Within r²SCAN+rVV10 with HSE06 band edges, Pnma TiSi(210) on Pmc21 ScAlN2(010) [wurtzite (10-10)] (remark: this method failed a lab check: a barrier's change between two metals on one substrate) is found to have an n-type barrier height of 1.92 eV and a p-type barrier height of 2.29 eV.